{"compound": "Mo(110), with half a layer of O in threefold hollows (2×1)", "system": "C atom (in C12H30HfN3; bonded to 3 H and C; one of 6 alike) of reacted Hf(NEt2)4 (split into C12H30HfN3 (on O) and C4H10N (on Mo)), coverage 0.55 per nm²", "method": "PBEsol ΔSCF on r2SCAN+rVV10 geometries", "remark": "not checked against measurements; other products may be lower", "core-level C 1s binding-energy shift (relative to C bonded to 3 H and C in gaseous Hf(NEt2)4, after adding the adsorbate-free surface's work function) [eV]": -0.28}
{"compound": "pristine monoclinic ZrO2(001)", "system": "C atom (in C2H5S; bonded to 2 H, C and S) of reacted EtSH (split into C2H5S (on Zr) and H (on O)), at a coverage of 0.93/nm²", "method": "r2SCAN ΔSCF on r2SCAN+rVV10 geometries", "remark": "not checked against measurements; the surface is metastable, as it has a lower form; other products may be lower", "core-level C 1s binding-energy shift (relative to C bonded to 2 H, C and S in gaseous EtSH) [eV]": -1.24, "initial-state part of the C 1s shift (relative to C bonded to 2 H, C and S in gaseous EtSH) [eV]": 0.34, "final-state (screening) part of the C 1s shift (relative to C bonded to 2 H, C and S in gaseous EtSH) [eV]": -1.58}